compound, symmetry, case, method, remark, γ_surf [J/m^2]
Cr5Rh, P4/mmm, "(110) facet, 8.0-Å-thick slab", DFT (r2SCAN), doubtful, 3.61
CoNi3, Imm2, "(100) facet, 3.7-Å-thick slab", DFT-LDA, doubtful: it includes the strain energy of another functional's geometry, 3.48
TiSiNbGe3, C2, "(100) surface, 4.3 Å film", hybrid DFT (HSE06), doubtful: it includes the strain energy of another functional's geometry, 1.29
SnGe8C, R3m, "(11-20) surface, 3.9 Å film", DFT (r2SCAN), -, 0.62